Computed values

Ga₂O₃ in the amorphous state, O atom (bonded to 3 Ga; 3.33 Å from the defect) (the lower in shift of 2 such) at an O vacancy holding one H (charge +1; as H on metal; the missing O was bonded to 3 Ga; nearest metals Ga at 1.8 Å, Ga at 2.1 Å, Ga at 2.4 Å, Ga at 3.2 Å and Ga at 3.5 Å)
functional: DFT (r2SCAN)
remark: not checked against measurements; a learned potential made the glass; without the cell's charged background, about 0.2 eV higher per unit of positive charge; with the core hole its sign may differ
O 1s BE shift (initial state only) vs. mean O BE of the defect-free film: -0.07 eV
defect-induced initial-state shift in the O 1s binding energy of the same atom: 0.05 eV

unpassivated (0001) face of hexagonal La₂O₃, ordered monolayer of the amine C12H27N (R-NH2 → RNH2*, R = dodecyl), surface density 4.99 molecules per nm², 2 in each cell
functional: rev-vdW-DF2
remark: this kind of calculation missed its lab check
SAM thickness (uncoated surface's top atom to molecules' top atom, H atoms excluded): 13.7 Å

adsorbed Si₂Cl₆ on CoSi(100) (mixed Co/Si termination, Cl precoverage 6.8 nm⁻²), slab area 1.17 × 10⁻¹⁴ cm² per cell
functional: optB88-vdW//rev-vdW-DF2
remark: the same calculation in rev-vdW-DF2 missed its lab check on clean surfaces; an adsorbed state may be short-lived; it binds differently on the clean surface
adsorption energy relative to that on the clean surface (positive = destabilized): 1.10 eV

gaseous MoCl4(NEtMe), name: tetrachloro(ethylmethylamido)molybdenum
functional: binary-encounter-Bethe (BEB) theory on G0W0 levels//ωB97X-D3(BJ)
remark: not checked against measurements
σ_ion (total, electron impact, 70 eV): 30.2 Å²
σ_ion (total, electron impact, 100 eV): 29.1 Å²
σ_ion (total, electron impact, 200 eV): 22.6 Å²
σ_ion (total, electron impact, 500 eV): 13.1 Å²
σ_ion (total, electron impact, 1000 eV): 7.88 Å²